HfTa4NbN6 (space group Cm) by r2SCAN (remark: doubtful: it includes the strain energy of another functional's geometry) -> energy of mixing ΔE_mix (reference states: HfNb5N6 and HfTa5N6, both in space group C2/m) -11.69 meV per atom